CsRbSe₂H₂ (Pm) / r2SCAN with spin–orbit coupling / Eg (r2SCAN+SOC): 3.04 eV
Ca2Pb3(AsO4)3Cl (P63/m) / DFT-r2SCAN / modulus of the chlorine nuclear quadrupole coupling e²Qq/h: 0.125 MHz / position of the highest-frequency peak in the chlorine NQR spectrum: 0.063 MHz
SrCa3Ni2 (C2/m) / r2SCAN+rVV10 / calculated VBM–CBM gap: 0.00 eV
Mg₄Sb₂O₉ (P1̄) / DFT-r2SCAN / elastic tensor component C24: -5.7 GPa / elastic tensor component C25: 0.4 GPa / elastic tensor component C26: 5.3 GPa / elastic tensor component C34: -14.9 GPa / elastic tensor component C35: 2.4 GPa / elastic tensor component C36: -2.1 GPa